Calculated properties

| Compound | Symmetry | Method | Remark | Longitudinal sound speed in the polycrystalline material [km s⁻¹] | Shear sound speed (polycrystalline) [km s⁻¹] | Debye temperature (elastic) [K] |
|---|---|---|---|---|---|---|
| Ti$_{2}$LiAl$_{3}$ | Cmmm | GGA-PBEsol | - | 7.381 | 4.413 | 582.1 |
| TiRu$_{3}$C | Pm$\bar{3}$m | MACE-MPA-0 (machine-learned potential) | - | 6.794 | 3.379 | 479.8 |
| Mg$_{3}$HfZr$_{5}$ | Cm | GGA-PBEsol | - | 4.649 | 2.619 | 307.0 |
| CaLaRu4P4 | Cmmm | GGA-PBEsol | doubtful: it relaxed to a cell whose proportions differ from the given one's by over 8% | 5.760 | 3.476 | 452.1 |
| Cu3Au-type Pd$_{3}$Sn | - | PET-OMAD-S (machine-learned potential) | - | 4.678 | 2.340 | 312.3 |
| W$_{3}$Ta$_{8}$Mo | Immm | GGA-PBEsol | - | 4.419 | 2.059 | 269.3 |
| FePdNi | I4mm | r²SCAN | - | 5.343 | 2.622 | 376.7 |
| NaMnSe$_{2}$ | I$\bar{4}$m2 | GGA-PBEsol | - | 3.362 | 1.424 | 169.5 |